[r2SCAN+U and HSE06] orthorhombic MnO4Zn3 (space group Pmn2_1, orthorhombic): strongest infrared line = 371 cm-1, strongest infrared line's intensity = 1389 km/mol, total infrared intensity = 4129 km/mol, highest polar longitudinal frequency = 584 cm-1
[r2SCAN and PBEsol] GdBi2O4I (space group P4/mmm): strongest infrared line = 254 cm-1, strongest infrared line's intensity = 5016 km/mol, total infrared intensity = 7708 km/mol, highest polar longitudinal frequency = 499 cm-1
[HSE06 + SOC] orthorhombic GeSe2Sr (space group Pmc2_1, orthorhombic), n-type carriers: Seebeck coefficient at 900 K (doping 1e+18 per cm³) = -503 μV/K, Seebeck coefficient at 900 K (doping 1e+19 per cm³) = -311 μV/K, Seebeck coefficient at 900 K (doping 1e+20 per cm³) = -139 μV/K
[r2SCAN+rVV10] orthorhombic Bi3GaS6 (space group Cmc2_1, orthorhombic), at 300 K: frequency below which heat is carried in 100 nm grains (50%) = 32 cm-1, frequency below which heat is carried in 100 nm grains (90%) = 164 cm-1